Simulation summary

rhombohedral Na2Ca2NCl3 in R-3m by r²SCAN => formation enthalpy -1.94 eV per atom
monoclinic Li4CuCl5 in P2/m by r²SCAN => decomposition energy (negative if stable) 24 meV per atom
orthorhombic Co4Cr16O39 in Pmm2 by r2SCAN+U => V/N 9.5 Å³ per atom
tetragonal SrPd2Zn2 in I4/mmm by r2SCAN+rVV10 => formation enthalpy -0.55 eV per atom